Simulation summary

Calculations on Y6FeSb2 (space group P-62m) with r²SCAN+rVV10, with independent particles yield a film k at 248 nm of 2.21 and a n (film, λ = 248 nm) of 1.74. With r²SCAN, with independent particles, we obtain for L12 Cu3Ag (space group Pm-3m) a film k at 248 nm of 2.01 and a n (film, λ = 248 nm) of 1.26. With r²SCAN, with independent particles, we obtain for La3ZnO6 (space group Cmc2_1) a film k at 248 nm of 0.10 and a n (film, λ = 248 nm) of 2.43. Calculations on magnesium manganite (space group I4_1/amd) with r²SCAN with the gap of HSE06, with independent particles yield a film k at 248 nm of 0.32 and a n (film, λ = 248 nm) of 2.39. Calculations on Sc4SiTe3 (space group P2/c) with r²SCAN+rVV10, with independent particles yield a film k at 248 nm of 2.00 and a n (film, λ = 248 nm) of 2.07. Calculations on Fe4GeAs3 (space group R3) with r²SCAN, with independent particles yield a film k at 248 nm of 2.76 and a n (film, λ = 248 nm) of 2.01. Calculations on As16Te3 (space group R-3m) with r²SCAN+rVV10, with independent particles yield a film k at 248 nm of 2.60 and a n (film, λ = 248 nm) of 1.32. Calculations on Ca2Co2GeN (space group Immm) with r²SCAN, with independent particles yield a film k at 248 nm of 1.48 and a n (film, λ = 248 nm) of 1.75. Calculations on galena (lead sulfide) with r²SCAN with the gap of HSE06, with independent particles yield a film k at 248 nm of 2.84 and a n (film, λ = 248 nm) of 1.42. Calculations on Lu2MnSe4 (space group Fd-3m) with r²SCAN with the gap of HSE06, with independent particles yield a film k at 248 nm of 1.42 and a n (film, λ = 248 nm) of 2.38. Calculations on Fe2Pd5 (space group C2/c) with r²SCAN, with independent particles yield a film k at 248 nm of 2.23 and a n (film, λ = 248 nm) of 1.27. With r²SCAN, with independent particles, we obtain for Ta4CN3 (space group Pm-3m) a film k at 248 nm of 1.21 and a n (film, λ = 248 nm) of 2.13. Calculations on LiNdSb2 (space group P4/nmm) with r²SCAN, with independent particles yield a film k at 248 nm of 2.29 and a n (film, λ = 248 nm) of 1.92. With r²SCAN with the gap of HSE06, with independent particles, we obtain for AgHgAsO4 (space group Fdd2) a film k at 248 nm of 0.52 and a n (film, λ = 248 nm) of 2.20. Calculations on SrHgSn (space group P6_3/mmc) with r²SCAN+rVV10, with independent particles yield a film k at 248 nm of 1.93 and a n (film, λ = 248 nm) of 1.44. With r²SCAN+U with the gap of HSE06, with independent particles, we obtain for CoTi2O2(PO4)2 (space group P21/c) a film k at 248 nm of 0.41 and a n (film, λ = 248 nm) of 2.54. Calculations on A15 V3Sb with r²SCAN, with independent particles yield a film k at 248 nm of 1.92 and a n (film, λ = 248 nm) of 1.84. Calculations on trirutile iron tellurate with r²SCAN with the gap of HSE06, with independent particles yield a film k at 248 nm of 1.07 and a n (film, λ = 248 nm) of 2.78. With r²SCAN+U with the gap of HSE06, with independent particles, we obtain for MgMnF6 (space group R-3) a film k at 248 nm of 0.00 and a n (film, λ = 248 nm) of 1.83. With r²SCAN+rVV10, with independent particles, we obtain for Ac3Al2Sn2 (space group Immm) a film k at 248 nm of 2.41 and a n (film, λ = 248 nm) of 1.35. Calculations on laitakarite (Bi4Se3) (space group R-3m) with r²SCAN+rVV10, with independent particles yield a film k at 248 nm of 2.49 and a n (film, λ = 248 nm) of 0.85. Calculations on La4IrO7 (space group C2/m) with r²SCAN, with independent particles yield a film k at 248 nm of 0.52 and a n (film, λ = 248 nm) of 2.46. With r²SCAN+rVV10, with independent particles, we obtain for Sc2IrGa8 (space group P4/mmm) a film k at 248 nm of 2.88 and a n (film, λ = 248 nm) of 1.69. Calculations on magnesioferrite (magnesium ferrite) with r²SCAN with the gap of HSE06, with independent particles yield a film k at 248 nm of 0.12 and a n (film, λ = 248 nm) of 2.40. With r²SCAN, with independent particles, we obtain for V2Al (space group I4/mmm) a film k at 248 nm of 2.55 and a n (film, λ = 248 nm) of 1.55. With r²SCAN+U with the gap of HSE06, with independent particles, we obtain for nickel tellurite (space group Pnma) a film k at 248 nm of 0.35 and a n (film, λ = 248 nm) of 2.94. With r²SCAN, with independent particles, we obtain for ScZrOs2 (space group Fm-3m) a film k at 248 nm of 3.39 and a n (film, λ = 248 nm) of 2.29. Calculations on TiWCu (space group P4/nmm) with r²SCAN, with independent particles yield a film k at 248 nm of 3.13 and a n (film, λ = 248 nm) of 2.50. With r²SCAN, with independent particles, we obtain for HfZr5C5 (space group Cm) a film k at 248 nm of 1.80 and a n (film, λ = 248 nm) of 2.52. Calculations on Sc5GeTe4 (space group R-3m) with r²SCAN+rVV10, with independent particles yield a film k at 248 nm of 1.86 and a n (film, λ = 248 nm) of 2.34. Calculations on TiPtSi (space group Pnma) with r²SCAN, with independent particles yield a film k at 248 nm of 2.20 and a n (film, λ = 248 nm) of 2.51. With r²SCAN, with independent particles, we obtain for tetragonal Fe2B (space group I4/mcm) a film k at 248 nm of 2.11 and a n (film, λ = 248 nm) of 1.93.